Cs2ZrO3 in Cmcm
functional: r²SCAN
volume: 21.8 Å³/atom

HfVB4 in Immm
functional: r²SCAN
volume: 9.0 Å³/atom

Ta₇Nb₁₂N₂₀ in R3̄m
functional: r²SCAN
volume: 10.8 Å³/atom

germanium diselenide in Fd3̄m
functional: r2SCAN+rVV10
volume: 22.6 Å³/atom

WMoO₆ in P6̄
functional: r2SCAN+U
volume: 15.4 Å³/atom

Mg₂HfTe₄ in Cmmm
functional: r2SCAN+rVV10
volume: 29.1 Å³/atom

Co5NiPt2 in P2/m
functional: r²SCAN
volume: 12.1 Å³/atom

LaNi3Al2 in P4/nmm
functional: r²SCAN
volume: 17.1 Å³/atom